A B substitutional on Si complexed with a F substitutional on O (B_{Si}–F_{O}) in low quartz (silica) (charge state 0, C1 symmetry) was studied in PBEsol at r2SCAN's lattice, where its ⟨d(B–O)⟩ over 3 O neighbors of the defect B equals 1.374 Å and its bond length r(F–Si) in the defect centre equals 1.591 Å. Within RPBE at r2SCAN's lattice, B on Mg's site next to Ti on Mg's site in MgO (Fm-3m) (charge +2, C1 but nearly Cs symmetry) is found to have a ⟨d(B–O)⟩ over 3 O neighbors of the defect B of 1.416 Å. Within DFT (r2SCAN), a B substitutional on Hf (B_{Hf}) in monoclinic hafnium oxide (P21/c) (charge state 0, C1 symmetry) is found to have a ⟨d(B–O)⟩ over 3 O neighbors of the defect B of 1.381 Å and a total magnetic moment (spin contribution) of 1 μ_B.